Simulation summary

compound	system	theory	remark	result
polar orthorhombic (Pca21) ZrO2 with Y on 6.25% of the cation sites and compensating vacancies on 1.56% of the O sites	(111) film at -2% biaxial strain, one quasi-random Zr30Y2O63 cell, uniform polarization reversal with oxygen crossing the cation planes, through Pbcm	r2SCAN+rVV10	not checked against measurements	ΔEsw (switching barrier) 119.4 meV per formula unit; relative energy of the reversed state (initial state = 0, dopants not redistributed) 7.3 meV per formula unit; Ps along c (ΔP/2) 65.7 μC/cm2; Ps along the film normal 39.2 μC/cm2
aluminum- and cerium-doped Pca2_1 HfO2 with the two dopants on 6.25% and 3.12% of the cation sites respectively and 1.56% of the O sites vacant for charge compensation	stress-free, one quasi-random Hf29Al2CeO63 cell, uniform polarization reversal with the polar and spacer layers swapping roles	HSE06 on r2SCAN+rVV10 geometries	not checked against measurements; may be too low, as this method's own top may lie elsewhere; another path to the same state is lower	ΔEsw (switching barrier) 40.6 meV per formula unit